{"formula": "SrCa₇Ni₄", "sg": "P1", "xc": "vdW-DF-cx", "remark": "doubtful: it includes the strain energy of another functional's geometry", "energy of mixing from Ca2Ni and Sr2Ni in the C2/m structure [meV/atom]": 0.390}
{"formula": "Sr₅Ca₃Ni₄", "sg": "P1", "xc": "vdW-DF-cx", "remark": "doubtful: it includes the strain energy of another functional's geometry", "energy of mixing from Ca2Ni and Sr2Ni in the C2/m structure [meV/atom]": 0.726}